Computed values

AsGeSe, neutral germanium-on-arsenic antisite in a sheet, cell size N_atoms = 24 by PBE+D3(BJ) => ionization energy 5.2 eV
ordered In0.25Ga0.75P (R3m), sulfur at the phosphorus position (site 1 of 4), S doping level: 6.25% by PBEsol => lattice parameter a 3.935 Å, unit cell dimension c 38.43 Å, average distance from the dopant site to its 4 nearest neighbors 2.464 Å, ΔV/V (per-atom volumes) 0.510 %
ordered Sc0.5Al0.5N (P4/mmm), (110) facet, thickness t = 6.4 Å by HSE06 => ionization energy 4.2 eV
L11 CoPt (R-3m), (11-20) facet, thickness t = 6.8 Å by PET-OMat-S (machine-learned potential) => E_surf 2.2 J m-2
Cd2S3Sn (P-3m1), neutral sulfur vacancy (next to 3 Cd and 3 Sn), 24-atom supercell, referenced to the pure elements by BLYP (remark: doubtful: it includes the strain energy of another functional's geometry) => formation enthalpy 1.8 eV
Mg2Zn (I4/mmm), (101) surface, 6.2 Å film by PBE => average nearest-neighbor distance 2.830 Å, slab thickness between the outermost nuclei 5.066 Å, separation of the closest pair of atoms 2.823 Å
SnGeSSe (R3m), (11-20) surface, 8.0 Å film by PBEsol => calculated energy band gap 0.7 eV
ordered Sn0.5Ge0.5Se1.5S0.5, 2D form by PBE+D3(BJ) (remark: doubtful: it includes the strain energy of another functional's geometry) => E_mix (reference: SnGeSe4 and SnGeS4 sheets of the same type) -0.154 meV per atom